DFT results

SevenNet-l3i5 (machine-learned potential) predicts that scandium aluminum nitride (ScAlN2) in No. 156 (+1.6% biaxial strain in the (0001) plane) (remark: without LO-TO splitting) has a highest zone-center phonon frequency of 679 cm-1.